r2SCAN meta-GGA run on Li3BaTcN3 (space group R-3) finished: average Bader volume of Li = 3.2 Å^3, average Bader volume of Ba = 23.0 Å^3, average Bader volume of Tc = 15.5 Å^3, average Bader volume of N = 18.1 Å^3
r²SCAN+rVV10 run on triclinic C12H16Cl4N2O6Pt (space group No. 2) finished: hull distance = 157 meV per atom, crystal binding energy relative to isolated atoms = 4.62 eV/atom, mass density = 2.33 g/cm³, formation energy with SOC = -0.519 eV/atom